formula	system	functional	remark	magnitude of the lateral cation–anion polar displacement at the film's mid-thickness [Å]	magnitude of the cation off-centring relative to the anions, perpendicular to the surface, at the centre of the film [Å]
m-HfO₂ (001) slab in vacuum (P21/c, 2 cation layers)	bare	r²SCAN+rVV10	not checked against measurements; it may have no barrier to the lower form; only metastable	0.068	0.019
a free-standing (112) film of 8 cation layers cut from tetragonal (P42/nmc) ZrO2	indexed on a 3.6 × 3.6 × 5.2 Å cell, 1×2 cell, bare	r²SCAN+rVV10	not checked against measurements; it may have no barrier to the lower form; only metastable	0.035	0.004